DFT-PBEsol gives MgAuP (space group P63/mmc) an atomic volume of 18.0 Å3/atom.